Calculated properties

Task: estimate the vdW-DF3-opt2 result for a gold-for-platinum substitution in NiPt3Se8 (R-3m) (on 1 of 12 sublattice sites) (remark: doubtful: it includes the strain energy of another functional's geometry).
Answer: substitutional energy 1.52 eV

Task: estimate the DFT (PBEsol) result for the (10-10) surface of MgYRh (P-62m) (12.5 Å film).
Answer: electron work function 3.08 eV

Task: estimate the DFT (PBEsol) result for the (1 0 0) facet of Zn3Cu2Sc2 (C2/m) (8.3 Å thick film).
Answer: average DOS within approximately ±0.2 eV of the Fermi level 0.776 states/eV per atom

Q: What does hybrid DFT (HSE06) give for ZrSnO4 (I41md)?
A: The orientationally averaged effective hole mass (harmonic average) is 1.716 m_0 and the mixing enthalpy with respect to P42/mnm SnO2 and P42/mnm ZrO2 is 34.28 meV per atom.

Task: estimate the hybrid DFT (HSE06) result for the (1 1 0) facet of wolframite-type TaScO4 (11.0 Å thick film).
Answer: calculated smallest direct gap 4.912 eV

Task: estimate the DFT (r2SCAN) result for a (0001) film of Pt2AuSn4 (about 9 Å thick (on the ordered crystal's own axes), with Al for the outermost Sn).
Answer: calculated band gap 0.00 eV

Q: What does HSE06+D3(BJ) give for a sheet of 1T-TaTe2 (P-3m1) (thickness of 4 layers)?
A: The average DOS within approximately ±0.2 eV of the Fermi level is 0.510 states/eV per atom.

Task: estimate the hybrid DFT (HSE06) result for a neutral sulfur vacancy in Fe2Ba2OS2F2 (I4/mmm) (36-atom simulation cell).
Answer: total magnetization of the cell 30 μB and highest spin moment of any atom 3.442 μB